Calculated properties

| compound | space group | method | mean distance between the silver site and the 2 closest atoms [Å] |
|---|---|---|---|
| AgBa2Fe2N3 | Cc | HSE06 | 2.153 |